Task: estimate the DFT-HSE06 result for N1 Nb1 O3 Zr1 (space group P2_1, #4).
Answer: net magnetic moment 0.00 μB per atom

Q: What does DFT-r2SCAN give for N2 O5 Zr4 (space group Cc, #9)?
A: The shear modulus is 103 GPa and the Young's modulus is 265 GPa.